DFT results

[DFT-r2SCAN] Na6ZnS4 [P63mc] (remark: signs depend on the cell's orientation): electro-optical coefficient r33 = -3.05 pm/V, electro-optical coefficient r13 = 0.90 pm/V, electro-optical coefficient r51 = 0.58 pm/V
[r2SCAN and r2SCAN+rVV10] Sr2B2S5 [P1] (remark: signs depend on the cell's orientation): electro-optical coefficient r42 = -0.85 pm/V, electro-optical coefficient r11 = 0.78 pm/V, electro-optical coefficient r12 = 0.45 pm/V, electro-optical coefficient r51 = -0.26 pm/V, electro-optical coefficient r52 = 0.20 pm/V, electro-optical coefficient r61 = 0.19 pm/V
[DFT-r2SCAN] bismuth indate [Pna21] (remark: signs depend on the cell's orientation): electro-optical coefficient r33 = 9.72 pm/V, electro-optical coefficient r13 = 2.36 pm/V, electro-optical coefficient r51 = 2.25 pm/V, electro-optical coefficient r23 = 2.00 pm/V, electro-optical coefficient r42 = -0.42 pm/V
[DFT-r2SCAN] Li2CdGeS4 [Pmn21] (remark: signs depend on the cell's orientation): electro-optical coefficient r33 = -1.97 pm/V, electro-optical coefficient r23 = 1.36 pm/V, electro-optical coefficient r51 = 1.02 pm/V, electro-optical coefficient r42 = 0.86 pm/V, electro-optical coefficient r13 = 0.81 pm/V